First-principles data

* CaMg14Bi (space group Amm2): r2SCAN Bi quadrupolar coupling magnitude 463 MHz, highest nuclear quadrupole resonance frequency of bismuth 74.0 MHz
* C13H14ClN3O3Pt (space group P-1): r2SCAN+rVV10 mean Bader effective charge QB of N -0.98 e, mean Bader effective charge QB of H 0.19 e, mean Bader effective charge QB of Pt 0.84 e, mean Bader effective charge QB of C 0.28 e, mean Bader effective charge QB of O -1.18 e, mean Bader effective charge QB of Cl -0.57 e
* BaIrGa2 (space group Cmcm): r2SCAN electronic density of states N(EF) with SO coupling 0.48 per eV per atom
* Tb2CuGe4O12 (space group P-1): r2SCAN shifted to the HSE06 gap 589 nm refractive index along an indicatrix axis inclined at 35° to b 1.71, refractive index at 589 nm at 21° to the c axis 1.78, principal refractive index at 589 nm (51° from a) 1.79
* ordered Ba1.5Ca0.5ReN3 (space group P-3m1): HSE06 calculated smallest valence-to-conduction band separation at the same k-point 2.46 eV, calculated E_gap with SO coupling 2.41 eV, calculated minimum direct band gap with spin-orbit coupling 2.41 eV
* BaCa2MgPt (space group P4/mmm): r2SCAN shortest Mg–Pt bond length 2.69 Å, shortest Ca–Pt bond length 2.81 Å, shortest Ba–Ca bond length 3.89 Å
* NiMn3Am4O12 (space group P-1): r2SCAN+U E_form -2.62 eV/atom
* Hf3PSe3 (space group I4_132): r2SCAN average volume per atom 21.2 Å³ per atom
* RbBa2Mn2F11 (space group I4/mmm): r2SCAN+U mn* parallel to the (001) plane 4.0 m₀
* CsTlCO3 (space group C2/m): r2SCAN m*_DOS (electrons) 2.3 m₀, effective density of states in the conduction band at room temperature 9e+19 cm^-3, energy difference between the first and second conduction bands 0.69 eV, hole mass 6.3 m₀, hole DOS effective mass 15 m₀, Nv at room temperature 1.5e+21 cm^-3
* CeFeBr6 (space group P-31m): HSE06 calculated bandgap 2.00 eV
* MgRh2Sn (space group P4/mmm): r2SCAN average volume per atom 15.6 Å³ per atom
* Rb2Tl2PbBr6 (space group C2/m): r2SCAN+rVV10 Rb-site Vzz -1.78 ×10²¹ V/m², Rb-site field-gradient asymmetry parameter 0.96, Rb quadrupolar coupling magnitude 5.74 MHz, highest nuclear quadrupole resonance frequency of rubidium 3.28 MHz, Tl-site Vzz 2.25 ×10²¹ V/m², Tl-site field-gradient asymmetry parameter 0.34
* Mg2Sc3CrS8 (space group R-3m): r2SCAN Mg-site Vzz 0.115 ×10²¹ V/m², Mg-site field-gradient asymmetry parameter 0.00, Mg quadrupolar coupling magnitude 0.551 MHz, highest nuclear quadrupole resonance frequency of magnesium 0.165 MHz, Sc-site Vzz 0.86 ×10²¹ V/m², Sc-site field-gradient asymmetry parameter 0.38
* RbKNaBi (space group P6_3mc): r2SCAN + SOC electronic band gap at the r2SCAN+SOC level 0.00 eV
* Ba3InP3 (space group Cmce): r2SCAN+rVV10 energy above the convex hull 27 meV/atom, atomization energy per atom 3.99 eV/atom, ρ 4.58 g/cm3
* LaCoP (space group P6_3/mmc): r2SCAN La-site Vzz -10.1 ×10²¹ V/m², La-site field-gradient asymmetry parameter 0.00, La quadrupolar coupling magnitude 50.2 MHz, highest nuclear quadrupole resonance frequency of lanthanum 10.8 MHz, Co-site Vzz 5.02 ×10²¹ V/m², Co-site field-gradient asymmetry parameter 0.00
* Sc2ZrP2 (space group P4/mbm): r2SCAN average volume per atom 18.2 Å³ per atom
* Y2NiAu3Al4 (space group P-4m2): r2SCAN Y-4d N(EF) per eV per Y atom 0.84, Ni-3d N(EF) per eV per Ni atom 0.70, Au-5d N(EF) per eV per Au atom 0.096, Al-3p N(EF) per eV per Al atom 0.39
* Y3Rh2IrZn3 (space group P-62m): r2SCAN density of states at the Fermi energy 0.47 per eV per atom
* C8H6N2O4 (space group C222_1): r2SCAN+rVV10 shifted to the HSE06 gap n (E ∥ a, λ = 589 nm) 1.73, RI at 589 nm (along b) 2.40, nc(589 nm) 1.79
* SrLaRu2O6 (space group Pmn2_1): r2SCAN ρ 7.08 g/cm3
* ScCoRh2B (space group P4/mmm): r2SCAN interband contribution to ε2 at 3 eV 16, interband contribution to ε2 at 5 eV 9.4
* ordered Cs0.4Rb0.6H (space group C2/m): r2SCAN+rVV10 [10−1]-direction electron mass 0.51 m₀, electron mass 22° off the [101] direction 0.56 m₀, b-axis electron effective mass 0.59 m₀